{"compound": "orthorhombic Mo₃ReS₄Se₄", "space_group": "Imm2, No. 44", "system": "Sc_Mo (next to 4 S and 2 Se), 1 in every 6 substituted", "method": "MS0", "remark": "doubtful: the average over energy may be far from the value at the Fermi level itself, and can even change the other way", "DOS within ~0.4 eV of E_F [states/eV per atom]": 0.205}
{"compound": "Ba2NiF6", "system": "(0001) film, about 9 Å thick (on the ordered crystal's own axes), with Pb for the outermost Ba", "method": "HSE06", "CBM depth below vacuum [eV]": 2.06}
{"compound": "tetragonal TiNb₂Ga₄ (101) surface", "space_group": "I4/mmm, No. 139", "system": "slab thickness = 12.6 Å", "method": "r²SCAN", "DOS within ~0.2 eV of E_F [states/eV per atom]": 0.495}
{"compound": "tetragonal FePt₂Ni", "space_group": "P4/mmm, No. 123", "system": "Cd_Ni, 1 in every 8 substituted", "method": "PBEsol", "ΔE_sub [eV]": 0.54}
{"compound": "V4ZnAlC2", "space_group": "P-6m2", "system": "(11-20) surface, 7.2 Å film", "method": "HSE06", "calculated band gap [eV]": 0.00}
{"compound": "tetragonal Ni₉ZnGa₂", "space_group": "P4/mmm, No. 123", "system": "Ag_Ni (site 3 of 4), 1 in every 36 substituted", "method": "r²SCAN", "cell length a [Å]": 3.561, "lattice parameter c [Å]": 10.61, "mean dopant–neighbour distance over the 12 closest atoms [Å]": 2.585, "per-atom volume change ΔV/V_0 [%]": 1.335}
{"compound": "tetragonal ZrTiPdIn", "space_group": "P4mm, No. 99", "system": "neutral Ti_In, 32-atom simulation cell", "method": "r²SCAN", "average outward breathing displacement of the defect's nearest neighbours [Å]": -0.045, "maximum host-atom displacement [Å]": 0.148}
{"compound": "orthorhombic LiVF₄ (100) surface", "space_group": "Cmmm, No. 65", "system": "slab thickness = 9.6 Å", "method": "PBEsol", "average distance from each atom to its closest neighbor [Å]": 1.852, "vertical distance between the film's topmost and bottommost nuclei [Å]": 9.447, "closest atom–atom distance [Å]": 1.684}
{"compound": "YScSb2", "space_group": "R-3m", "system": "Sn substituting for Sb, 1 in 14", "method": "SCAN+rVV10", "remark": "doubtful: it includes the strain energy of another functional's geometry", "ΔE_sub [eV]": 1.16}
{"compound": "monoclinic Ga₅Al₂P₄Sb₃", "space_group": "Cm, No. 8", "system": "Ge_Sb (site 2 of 3), 1 in every 9 substituted", "method": "B1WC", "remark": "doubtful", "total magnetic moment per cell [Bohr magnetons]": 0.000, "largest single-site spin moment (m_max) [Bohr magnetons]": 0.001}
{"compound": "trigonal NbW₃Se₅Te₃", "space_group": "P3m1, No. 156", "method": "HSE06", "DOS within ~0.4 eV of E_F [states/eV per atom]": 0.208}
{"compound": "trigonal Zr₃NbAl₂C₂ (112̄0) surface", "space_group": "P3m1, No. 156", "system": "slab thickness = 8.1 Å", "method": "HSE06", "calculated band gap [eV]": 0.00}
{"compound": "tetragonal LaRhNiSi₂ (100) surface", "space_group": "P4/nmm, No. 129", "system": "slab thickness = 8.2 Å", "method": "WC", "remark": "doubtful: it includes the strain energy of another functional's geometry", "E_surf [J/m²]": 1.75}
{"compound": "orthorhombic Ti₈Al₇Ge", "space_group": "Immm, No. 71", "system": "short dopant–dopant distance", "method": "r2SCAN+SOC", "remark": "doubtful: it includes the strain energy of another functional's geometry", "defect–defect interaction energy (negative if attractive) [eV]": 0.054}
{"compound": "MgPtPdAg", "space_group": "Pmmm", "system": "neutral Mg-on-Pt antisite, 32-atom cell", "method": "r²SCAN", "DOS within ~0.4 eV of E_F [states/eV per atom]": 0.298}
{"compound": "rhombohedral BaPdZn₂ (112̄0) surface", "space_group": "R3m, No. 160", "system": "slab thickness = 4.4 Å", "method": "rev-vdW-DF2", "E_vac − E_F [eV]": 2.63}
{"compound": "hexagonal LaV₆Sn₆", "space_group": "P6/mmm, No. 191", "system": "Sb_Sn (site 1 of 3), 1 in every 18 substituted", "method": "r²SCAN", "DOS within ~0.4 eV of E_F [states/eV per atom]": 0.598}
{"compound": "tetragonal ScZrTi₂P₂", "space_group": "I4mm, No. 107", "system": "neutral Tiᵢ, 30-atom simulation cell", "method": "r2SCAN+D3(BJ)", "DOS within ~0.4 eV of E_F [states/eV per atom]": 0.707}
{"compound": "orthorhombic La₂CN₃Cl", "space_group": "Cmmm, No. 65", "system": "neutral Cᵢ, 28-atom simulation cell", "method": "LDA", "calculated largest eigenvalue gap in the neighborhood of the Fermi level [eV]": 1.278, "calculated energy gap between occupied and unoccupied states [eV]": 1.278}
{"compound": "LaPSe", "space_group": "Pnma", "system": "neutral La vacancy, 24-atom cell, from the pure elements", "method": "r2SCAN+D3(BJ)", "ΔE_f [eV]": 7.75}
{"compound": "rhombohedral Rh₃In₄ (101̄1) surface", "space_group": "R3̄m, No. 166", "system": "slab thickness = 11.5 Å", "method": "r2SCAN+SOC", "E_vac − E_F [eV]": 4.19}
{"compound": "tetragonal TiCo₂Al₅", "space_group": "I4/mmm, No. 139", "system": "Ru_Co, 1 in every 8 substituted", "method": "r²SCAN", "ΔE_sub [eV]": -0.20}
{"compound": "BaPtPdIn2", "space_group": "P4/nmm", "system": "(100) surface, 9.5 Å film", "method": "HSE06", "remark": "doubtful: the cells may differ in a second way, such as a distortion that only some of them made, so their differences needn't come from the stated change", "DOS within ~0.2 eV of E_F [states/eV per atom]": 0.439}
{"compound": "Ti3B4", "space_group": "C2/m", "system": "Cl substituting for B (9-fold site), 1 in 20", "method": "v2-sregTM", "DOS within ~0.4 eV of E_F [states/eV per atom]": 0.327}